DFT results

compound	space group	case	functional	calculated E_LUMO − E_HOMO [eV]
MgAu2O4	C2/c	neutral Au-on-Mg antisite, 28-atom cell	HLE17	0.423
chalcopyrite GaAgSe2	-	Co replacing Ag, 1 in every 8 substituted	r2SCAN meta-GGA	0.000